Within r2SCAN+rVV10, a free-standing (001) slab of monoclinic (P21/c) ZrO₂ with 6 cation layers (2×1 lateral cell (54 Å²), no adsorbates, 1 substitutional Ge at Zr sites, dopants in the subsurface cation layer) (remark: not checked against measurements) is found to have a dopant-induced mean bond-vector change of cation layer 1 (layers counted from the face near the dopants) of 0.24 Å, a dopant-induced mean bond-vector change of cation layer 2 (layers counted from the face near the dopants) of 0.26 Å, a dopant-induced mean bond-vector change of cation layer 3 (layers counted from the face near the dopants) of 0.09 Å, a dopant-induced mean bond-vector change of cation layer 4 (layers counted from the face near the dopants) of 0.03 Å, a dopant-induced mean bond-vector change of cation layer 5 (layers counted from the face near the dopants) of 0.02 Å and a dopant-induced mean bond-vector change of cation layer 6 (layers counted from the face near the dopants) of 0.01 Å.